Computed values

Task: estimate the r2SCAN result for a neutral platinum vacancy in Li₈BaPt₄ (I4/mmm) (platinum chemical potential at its upper limit).
Answer: formation energy E_f 2.44 eV

Q: What does r2SCAN give for a neutral Cd vacancy in CdAl3PbAs5 (P1) (Cd-rich)?
A: The formation energy E_f is 2.74 eV.

Task: estimate the r2SCAN result for a neutral oxygen vacancy in AlAs₂O₆ (P6₃) (oxygen chemical potential at its upper limit).
Answer: formation energy E_f 2.56 eV

Q: What does r2SCAN give for a neutral zinc vacancy in NiZn₁₅Si₁₆P₃₂ (P2) (zinc chemical potential at its upper limit)?
A: The formation energy E_f is 3.36 eV.

Q: What does r2SCAN+rVV10 give for a neutral O vacancy in NaFe2(AsO4)(SO4)2 (P-1) (O-rich)?
A: The formation energy E_f is 2.40 eV.

Q: What does r2SCAN give for a neutral Zr vacancy in Hf3Zr5O15 (P1) (Zr-rich)?
A: The formation energy E_f is 1.70 eV.

Q: What does HSE06 give for a neutral oxygen vacancy in Tl₃Y₅O₁₂ (R3̄) (oxygen chemical potential at its upper limit)?
A: The formation energy E_f is 2.27 eV.

Task: estimate the r2SCAN result for a neutral oxygen vacancy in Ba₄W₃TeO₁₆ (P4̄) (oxygen chemical potential at its upper limit).
Answer: formation energy E_f 1.33 eV